Calculated properties

polar Pca2₁ phase of ZrO2 with 18.8 cat.% Ti, stress-free, one quasi-random Zr26Ti6O64 cell, uniform polarization reversal through the tetragonal structure by HSE06 on r²SCAN+rVV10 geometries → theoretical band gap (at the transition state) 4.61 eV
Fe adatom on free-standing graphene with a 21.8° tilt grain boundary of pentagon-heptagon pairs by HSE06+rVV10 on r²SCAN+rVV10 geometries (remark: the same calculation in r2SCAN+rVV10 missed its lab check) → adsorption energy at the most stable site, relative to the isolated atom (positive = bound) 0.64 eV, energy at the top of the pass-through barrier, relative to the atom far from the sheet 4.16 eV, most favourable site energy, adatom on the perfect sheet taken as zero -0.50 eV, E_TS for penetration vs. adatom on the pristine sheet 4.30 eV
P-for-Si substitution at the (011) twin interface in MnP-type NiSi, one solute atom per 0.66 nm² by r²SCAN (remark: not checked against measurements) → change in Griffith work of interfacial separation per solute atom (Rice-Wang, negative if embrittling), solute at the energetically preferred site on either fracture surface -0.71 eV, change in work of separation per unit area (solute at its most stable site on either fracture surface) -0.17 J m-2, fracture-surface segregation energy, lowest over the sites of both surfaces, relative to substitutional solute in bulk NiSi (negative = attractive) -0.82 eV
otherwise H-covered Si(110), reaction Si4H10(g) → Si2H5* + Si2H5* (dissociative adsorption) at two bonded surface atoms (bare Si and bare Si), 1.25 nm² cell by HSE06-D3(BJ)//r²SCAN+rVV10 (remark: not checked against measurements) → reactant adsorption energy (negative if bound) -1.01 eV, overall reaction energy, from the separated reactants to the product -2.92 eV